{"formula": "β-Al0.25In0.25Ga1.5O3/β-Al1.5In0.25Ga0.25O3 on β-Al0.5In0.25Ga1.25O3(−201)", "xc": "a dielectric-dependent hybrid + SOC", "remark": "this method failed a lab check: barrier for holes", "hole barrier from β-Al0.25In0.25Ga1.5O3 into β-Al1.5In0.25Ga0.25O3 [eV]": 0.308}
{"formula": "HfSiO4 (101) [I4_1/amd]/GaAs (110) [F-43m] heterointerface", "xc": "r2SCAN+rVV10 with HSE06 band edges", "hole barrier from HfSiO4 into GaAs [eV]": -2.61, "electron barrier from GaAs into HfSiO4 [eV]": 3.37}
{"formula": "YScO3 (100) [Pnma] deposited on Bi2S3 (100) [Pnma]", "xc": "r2SCAN+rVV10", "W_sep [J/m²]": 0.656, "shortest distance across the interface [Å]": 2.34, "interface dipole potential step ΔV [eV]": -0.509}
{"formula": "rhombohedral Nd2PtAl3", "sg": "R-3m, #166", "xc": "r2SCAN", "remark": "the crystal is unstable", "exothermicity of the reaction with Mg(s) [eV per Mg atom]": 0.70}
{"formula": "AgInS2 (110) [I-42d] deposited on Bi2S3 (100) [Pnma]", "xc": "r2SCAN+rVV10", "W_sep [J/m²]": 0.452, "shortest distance across the interface [Å]": 2.59, "interface dipole potential step ΔV [eV]": 0.761}
{"formula": "Pt (110) [Fm-3m] deposited on Pb2ZrTiO6 (110) [I4mm] [perovskite (100)]", "xc": "r2SCAN+rVV10", "remark": "this method failed a lab check: work of separation", "W_sep [J/m²]": 1.69}
{"formula": "P63mc BeO(10-10) on R-3m CuCrO2(1-102), fit 4", "xc": "r2SCAN+rVV10 with HSE06 band edges", "hole barrier from BeO into CuCrO2 [eV]": -2.64, "electron barrier from CuCrO2 into BeO [eV]": 3.69}
{"formula": "BaCl2 (001) [Pnma] deposited on BaZnOS (011) [Cmcm]", "xc": "r2SCAN+rVV10", "W_sep [J/m²]": 0.478, "shortest distance across the interface [Å]": 2.35, "interface dipole potential step ΔV [eV]": 0.269}
{"formula": "NiSb (0001) [P6_3/mmc] deposited on CdBr2 (0001) [P6_3mc] [4H polytype]", "xc": "r2SCAN+rVV10", "remark": "this method failed a lab check: work of separation", "W_sep [J/m²]": 0.917}
{"formula": "PbI2 (0001) [P6_3mc] [4H polytype] deposited on SnO (001) [P4/nmm]", "xc": "r2SCAN+rVV10", "W_sep [J/m²]": 0.202, "shortest distance across the interface [Å]": 4.13, "interface dipole potential step ΔV [eV]": -0.0420}
{"formula": "Li2S (110) [Fm-3m]/InP (110) [F-43m] heterointerface", "xc": "r2SCAN+rVV10 with HSE06 band edges", "hole barrier from Li2S into InP [eV]": -1.70, "electron barrier from InP into Li2S [eV]": 1.24}
{"formula": "V3CAs", "sg": "Cmcm", "case": "compare: mixture", "xc": "LDA against the same mixture relaxed again", "energy above the competing phase assemblage in the local-density approximation [meV atom⁻¹]": -18}
{"formula": "TeO3 (0001) [R-3c]/ZnGeO3 (0001) [R-3] heterointerface", "xc": "r2SCAN+rVV10 with HSE06 band edges", "hole barrier from TeO3 into ZnGeO3 [eV]": 0.0371, "electron barrier from ZnGeO3 into TeO3 [eV]": -1.28}
{"formula": "PbTiO3–CaSnO3 heterointerface, (001) orientation, at the in-plane lattice constant of PbSn0.75Ti0.25O3", "xc": "a dielectric-dependent hybrid + SOC", "hole barrier from PbTiO3 into CaSnO3 [eV]": 1.87, "calculated E_g(PbTiO3) [eV]": 2.30, "calculated E_g(CaSnO3) [eV]": 4.61}
{"formula": "Pt (100) [Fm-3m] deposited on HfSiO4 (110) [I4_1/amd]", "xc": "r2SCAN+rVV10", "remark": "this method failed a lab check: work of separation", "W_sep [J/m²]": 1.02}
{"formula": "Ag (100) [Fm-3m] deposited on KMgF3 (100) [Pm-3m]", "xc": "r2SCAN+rVV10", "shortest distance across the interface [Å]": 2.69, "interface dipole potential step ΔV [eV]": 0.788}
{"formula": "I4/mmm Pt2Si(100) on I41/amd MoB(001)", "xc": "r2SCAN+rVV10", "W_sep [J/m²]": 3.37, "shortest distance across the interface [Å]": 2.07, "contact potential difference [eV]": 0.656}
{"formula": "rhombohedral Hf2V2C3", "sg": "R-3m, #166", "xc": "r2SCAN", "K_0 [GPa]": 226}
{"formula": "Si–GeSn (6.25% Sn) heterointerface, (001) orientation, at the in-plane lattice constant of Si0.8375Ge0.1625", "xc": "HSE06 + SOC", "electron barrier from Si into Ge0.9375Sn0.0625 [eV]": 0.452, "hole barrier from Si into Ge0.9375Sn0.0625 [eV]": -1.12, "calculated E_g(Si) [eV]": 1.02, "calculated E_g(Ge0.9375Sn0.0625) [eV]": 0.359}
{"formula": "orthorhombic Ba2CuO3", "sg": "Immm, #71", "xc": "r2SCAN+U", "density ρ [g/cm³]": 6.27, "E_compound − E_competing phases [meV atom⁻¹]": -24}
{"formula": "amorphous Ta0.6Ge0.4O1.67N0.42 on 4H-SiC", "xc": "r2SCAN with hybrid band edges", "remark": "a learned potential made the glass", "hole barrier from 4H-SiC into Ta0.6Ge0.4O1.67N0.42 [eV]": 1.56}
{"formula": "CaO2H2 (0001) [P-3m1]/PbZrO3 (011) [Pbam] heterointerface", "xc": "r2SCAN+rVV10 with HSE06 band edges", "hole barrier from CaO2H2 into PbZrO3 [eV]": -1.42, "electron barrier from PbZrO3 into CaO2H2 [eV]": 1.19}
{"formula": "monolayer Sb2Te3 on a Cu (100) electrode", "xc": "r2SCAN+rVV10 with HSE06 band edges", "remark": "this method failed a lab check: a barrier's change between two contacts, against spectra", "E_c − E_F at the interface [eV]": -0.278, "E_F − E_v at the interface [eV]": 1.01}
{"formula": "SiGe (87.5% Ge)–GaPSb (68.75% Sb) heterointerface, (110) orientation, at the in-plane lattice constant of In0.232Ga0.768As", "xc": "HSE06 + SOC", "remark": "this method failed a lab check: barrier for electrons", "electron barrier from Si0.125Ge0.875 into GaP0.3125Sb0.6875 [eV]": 0.336}